Calculated properties

With ωB97M-V//ωB97X-D3(BJ), we obtain for the gas-phase dissociation Mo(NtBu)H2⁻ → MoH2⁻ + NtBu (remark: not checked against measurements) a dissociation energy at 0 K of 4.45 eV.
Calculations on the unimolecular decomposition MoH<sub>6</sub>⁻ → H⁻ + MoH<sub>5</sub> in vacuum with ωB97M-V//ωB97X-D3(BJ) (remark: not checked against measurements) yield a dissociation energy at 0 K of 3.32 eV.